DFT results

Formula	Symmetry	Method	Remark	Result
stack of two ZnAs2O4 monolayers	-	r²SCAN+rVV10	this method failed a lab check: normal stiffness	normal stiffness per unit area 85.1 GPa/nm
tantalum disilicide (10-10) contact to Bi2In4S9(001)	-	r²SCAN+rVV10 with HSE06 band edges	this method failed a lab check: a barrier's change between two metals on one substrate	Schottky barrier Φn 0.575 eV; Schottky barrier Φp 1.73 eV
silver(110) contact to neodymium oxytelluride (103)	-	r²SCAN+rVV10 with HSE06 band edges	this method failed a lab check: a barrier's change between two metals on one substrate; 4f levels left out	Schottky barrier Φn 0.651 eV; Schottky barrier Φp 1.52 eV
monolayer tin diselenide in contact with arsenic(01-12)	-	r²SCAN+rVV10 with HSE06 band edges	this method failed a lab check: a barrier's change between two contacts, against spectra	Schottky barrier Φn 0.150 eV; Schottky barrier Φp 1.29 eV
silver(100) contact to Mg2PN3(100)	-	r²SCAN+rVV10 with HSE06 band edges	this method failed a lab check: a barrier's change between two metals on one substrate	Schottky barrier Φn 3.52 eV; Schottky barrier Φp 1.63 eV
I4/mmm In(101) on Pnma ScAlO3(110)	-	r²SCAN+rVV10	this method failed a lab check: work of separation	W_sep 0.706 J/m²
copper dialuminide (110) contact to indium monoselenide (0001) [P-6m2]	-	r²SCAN+rVV10 with HSE06 band edges	this method failed a lab check: a barrier's change between two metals on one substrate	Schottky barrier Φn -0.229 eV; Schottky barrier Φp 1.33 eV
orthorhombic Fe2HfSi2(001) surface	Pbcm, orthorhombic	r2SCAN meta-GGA	-	WF 4.35 eV
silicon diselenide (010)/hafnium disulfide (0001) stack	-	r²SCAN+rVV10 with HSE06 band edges	-	ΔEv (film relative to the substrate) 0.425 eV; ΔEc (film relative to the substrate) 1.24 eV
potassium manganese fluoride (100)/barium stannate (100) stack	-	r²SCAN+rVV10 with HSE06 band edges	-	ΔEv (film relative to the substrate) 0.608 eV; ΔEc (film relative to the substrate) 3.10 eV
cobalt aluminide (110)/zirconia(110) (polar orthorhombic hafnia structure)	-	r²SCAN+rVV10	-	vertical distance across the interface 1.75 Å
AlB2-type yttrium disilicide (11-20) contact to indium monoselenide (0001) [P63/mmc]	-	r²SCAN+rVV10 with HSE06 band edges	this method failed a lab check: a barrier's change between two metals on one substrate	Schottky barrier Φn -0.451 eV; Schottky barrier Φp 1.57 eV
tetragonal Fe5Ni4	I4/mmm, tetragonal	r2SCAN meta-GGA	-	atomic volume 11.3 Å³ per atom
orthorhombic AlGeLa3(011) surface	Fmmm, orthorhombic	r2SCAN meta-GGA	-	γ_surf 0.95 J/m²
trinickel phosphide (100) deposited on thorium disulfide (100)	-	r²SCAN+rVV10	this method failed a lab check: work of separation	W_sep 1.96 J/m²
Pnma Sb2Se3(101) on P-3m1 SrZn2As2(10-11)	-	r²SCAN+rVV10 with HSE06 band edges	-	ΔEv (film relative to the substrate) -1.12 eV; ΔEc (film relative to the substrate) -0.869 eV